compound, symmetry, case, functional, result
AsO4P, Pnma, -, GLLB-SC, hole mass (harmonic mean over directions) 2.378 m_e
Mg4SnGeSi2N8, P1, -, DFT (LDA), electron effective mass 0.31 m_e
FeMo2O8Rb, P-3m1, -, PBEsol+U, magnetic moment 0.42 μB/atom
monoclinic O3W, P2_1/c, "neutral vacancy on the oxygen sublattice (V_{O}) (site 2 of 6), simulation box of 32 atoms", DFT-r2SCAN, largest shift of a host atom 0.402 Å